With r²SCAN+rVV10, we obtain for the Im-3m Li(100)/Pm-3m NdCd(100) interface an interface separation energy of 1.48 J m⁻², a shortest interatomic distance across the interface of 2.61 angstrom and a work function of Li minus that of NdCd of -0.942 eV. With r²SCAN+rVV10, we obtain for Fm-3m ScSe(100) on R-3m CsICl2(11-20) (remark: this method failed a lab check: work of separation) an interface separation energy of 2.10 J m⁻². With r²SCAN+rVV10, we obtain for the R3m BaTiO3(11-20)/Pm-3m SrTiO3(100) interface, fit 2 an interface separation energy of 1.24 J m⁻², a shortest interatomic distance across the interface of 1.93 angstrom and an interfacial dipole of -0.583 eV. With r²SCAN+rVV10, we obtain for the Fd-3m ScNi2(100)/Cmcm InBr(010) interface (remark: this method failed a lab check: work of separation) an interface separation energy of 1.76 J m⁻². With r²SCAN+rVV10, we obtain for the Fm-3m Ar(100)/Pm-3m ScF3(100) interface an interface separation energy of 0.113 J m⁻², a shortest interatomic distance across the interface of 2.86 angstrom and an interfacial dipole of -0.388 eV. Calculations on the P-3m1 CaMg2Bi2(0001)/P63/mmc BaAgSb(11-20) interface, fit 2 with r²SCAN+rVV10 yield an interface separation energy of 0.933 J m⁻², a shortest interatomic distance across the interface of 2.80 angstrom and an interfacial dipole of -0.00529 eV. With r²SCAN+rVV10, we obtain for the P63mc InN(11-20)/I-42d CuGaSe2(101) interface an interface separation energy of 1.12 J m⁻², a shortest interatomic distance across the interface of 1.90 angstrom and an interfacial dipole of -0.450 eV. With r²SCAN+rVV10, we obtain for the I41/amd ThSiO4(110)/I4/mmm Ca4P2O(001) interface an interface separation energy of 0.830 J m⁻², a shortest interatomic distance across the interface of 2.22 angstrom and an interfacial dipole of 0.416 eV.